Computed values

When tetragonal InSc3N4 [I4/mmm, no. 139] is calculated with DFT (PBEsol), the volume per atom is 11.6 A^3/atom. When TaNi5 [F-43m] (-2.4% uniaxial strain along [111]) is calculated with r2SCAN meta-GGA, the volume per atom is 11.4 A^3/atom. When Sc2TiZn [P4/mmm] is calculated with r2SCAN meta-GGA, the volume per atom is 19.6 A^3/atom. When monoclinic In3Lu6PN2 [C2/m, no. 12] is calculated with DFT (PBEsol), the volume per atom is 20.3 A^3/atom. We ran r2SCAN+SOC on TaRu3Zn2 [P4/mmm] and found that its volume per atom is 14.2 A^3/atom. We ran r2SCAN+D3(BJ) on monoclinic TaNa3Se3S [Cm, no. 8] and found that its volume per atom is 30.2 A^3/atom. When hexagonal InTi4C2P [P-6m2, no. 187] is calculated with HISS, the volume per atom is 13.5 A^3/atom. When cubic ZrScBa2O6 [Fm-3m, no. 225] is calculated with OFR2, the volume per atom is 14.6 A^3/atom.